Computed values

Task: estimate the LAK on r2SCAN geometries result for an O atom (bonded to 3 Ga; 3.75 Å from the defect) at interstitial H (charge -1; as a hydroxyl; nearest metals In at 2.5 Å, In at 2.5 Å, In at 2.8 Å, Zn at 2.8 Å and In at 3.0 Å) in a-InGaZnO4 cooled at a rate of 270 × 10¹² K/s (remark: such values missed their lab check; a learned potential made the glass; metals trap two of the electrons, and in HSE06 such forms are almost never as stable as charge +1).
Answer: ¹⁷O QCC (C_Q) 6.07 MHz